Simulation summary

1. U2Ac2O7 (Fd-3m): r2SCAN+U shifted to the HSE06 gap n_∞ 2.08, clamped-ion dielectric permittivity ε(∞) 4.34, refractive index at 589 nm 2.23, threshold energy for direct absorption of 1 per micrometer 2.11 eV, computed absorption edge offset above E_g 0.40 eV, threshold energy for direct absorption of 10 per micrometer 5.53 eV
2. Be8BaAs6 (R-3): r²SCAN electron effective mass 0.59 m_e
3. UFr3Br6 (P21/c): r2SCAN+U 6d-projected electron count per U site in the occupied bands 1.7, 5f-projected electron count per U site in the occupied bands 3.2, VBM-referenced center of mass of the occupied U 5f partial DOS -0.07 eV, 4p-projected electron count per Br site in the occupied bands 5.6, VBM-referenced center of mass of the occupied Br 4p partial DOS -3.19 eV
4. Y2FeRuO7 (Imma): HSE06 max abs(m) in Fe atomic spheres 4.01 Bohr magnetons, max abs(m) in Ru atomic spheres 1.63 Bohr magnetons, max abs(m) in O atomic spheres 0.20 Bohr magnetons